Computed values

compound, symmetry, functional, computed SOC-corrected band gap [eV]
PbSc3(BO3)4, R32, r2SCAN, 0.00
TiAg3Au12, P4/mmm, r2SCAN, 0.00
Sc2HfZr5, I4mm, r2SCAN, 0.00
Y2Zn5Sn, Cmcm, r2SCAN, 0.00
Ba2Pt3CuGa4, P-4m2, r2SCAN, 0.00
BaPdPtBi2, P21/m, HSE06, 0.00
AgPtCl6, C2/c, r2SCAN+rVV10, 0.00
MgGa2Sn2, P4/mbm, r2SCAN, 0.00
Ca3Au3Sn, C2/m, r2SCAN, 0.00
La2CoIr3Si4, P-4m2, r2SCAN, 0.00
LaIr2SnSb, P4/nmm, r2SCAN, 0.00
SrUS2F, P4/nmm, r2SCAN, 0.05
CaPdAu11, C2/m, r2SCAN, 0.00
BaSrPtZn, R3m, r2SCAN+rVV10, 0.00
HfNbCu, P4/nmm, r2SCAN, 0.00
MgRuIrSb, F-43m, HSE06, 0.00
La2Pt4GaAs3, P-4m2, HSE06, 0.00
Hf6GeAs3P2, C2/m, r2SCAN, 0.00
TiNi12Sn3, P4/mmm, r2SCAN, 0.00
HfNb2Mo, Immm, r2SCAN, 0.00
Ca9CdO10, C2/m, HSE06, 5.08
TaMnSi, P-62m, r2SCAN, 0.00
Y8Pt3Te4S, R-3m, r2SCAN+rVV10, 0.00
Ba2AuBi, P4/mmm, HSE06, 0.00
chalcopyrite TlCuSe2, -, HSE06, 0.00
Hf2CSb, R-3m, r2SCAN, 0.00
Ta4ZnGaC2, P-6m2, r2SCAN, 0.00
Y3Au2Ga3, Cmcm, r2SCAN, 0.00
Co3Ni2Ir6, P-1, r2SCAN, 0.00
Ba3Zn2Sn3, Cmcm, r2SCAN, 0.00
La4RhSn8, Pmm2, r2SCAN, 0.00
TaNbMn4, P-3m1, r2SCAN, 0.00